Calculated properties

Co in P63/mmc, cleavage through a sheet of Nb on Co sites in the (0001) plane, 4.78 Nb per nm² or 1 per 4 primitive cells of the plane, neutral cell, cut between atomic planes 1.98 Å apart by r²SCAN on rescaled PBEsol geometries (remark: not checked against measurements) → energy per unit cross-sectional area to cleave into two relaxed surfaces 4.23 J/m2
Al in Fm-3m, cleavage through a sheet of Mg on Al sites in the (111) plane, 3.63 Mg per nm² or 1 per 4 primitive cells of the plane, neutral cell, cut between atomic planes 2.30 Å apart by r²SCAN+rVV10 on r²SCAN geometries (remark: not checked against measurements) → energy per unit cross-sectional area to cleave into two relaxed surfaces 2.01 J/m2
Cu in Fm-3m, cleavage through a sheet of Rh on Cu sites in the (111) plane, 4.52 Rh per nm² or 1 per 4 primitive cells of the plane, neutral cell, cut between atomic planes 2.06 Å apart by r²SCAN+rVV10 on r²SCAN geometries (remark: not checked against measurements) → energy per unit cross-sectional area to cleave into two relaxed surfaces 3.87 J/m2